Computed values

With RPBE//r2SCAN+rVV10, we obtain for the reaction GeH3* + H* → GeH2* + H2(g) (elimination from an adsorbed fragment; the group's H leaves with the other site's H) at two bonded surface atoms (Si-GeH3 and Si-H) on otherwise H-terminated Si(110) (1.25 nm² cell) (remark: not checked against measurements; may be too high, as the path was followed without spin; the path's product lies well above the lowest) an energy barrier of the reverse surface reaction, from adsorbed products of 0.16 eV.
With ωB97M-V//r2SCAN+rVV10 with a CCSD(T) cluster correction, we obtain for the etch step (*O)Si(OH)3 + H2O(g) + H2O(g) → *OH + H2O(g) + Si(OH)4(g) (H2O breaking the last Si-O back bond, with a second H2O as the proton's relay; once the site has reacted with 2 H2O) on hydroxylated (101) surface of α-cristobalite SiO2 with 4.9 single silanol groups nm⁻² (1.63 nm² cell) (remark: r2SCAN+rVV10 missed its lab check on barriers; a higher saddle may lie on the way; the saddle covers only a later part of the step; the saddle covers only part of the step) a transition-state energy relative to the adsorbed products of 2.28 eV.